Calculated properties

tetragonal AlGa6YN8 (space group P-42m, #111), neutral Al_Ga center (site 2 of 3), supercell size: 32 atoms / r²SCAN / theoretical width of the largest electronic gap close to EF 2.214 eV / theoretical gap between the highest occupied and lowest unoccupied levels 2.214 eV
stannite InZn2CuS4 (space group I-42m, #121), Hg_Zn center, 1 in every 8 substituted / DFT-LDA / theoretical width of the largest electronic gap close to EF 0.458 eV / theoretical gap between the highest occupied and lowest unoccupied levels 0.458 eV
In2Ga2SnO8 (space group C2/m) / r2SCAN+rVV10 / theoretical width of the largest electronic gap close to EF 2.232 eV / theoretical gap between the highest occupied and lowest unoccupied levels 2.232 eV
monoclinic In2Sc4YN7 (space group C2/m, #12) / HLE17 / theoretical width of the largest electronic gap close to EF 1.254 eV / theoretical gap between the highest occupied and lowest unoccupied levels 1.254 eV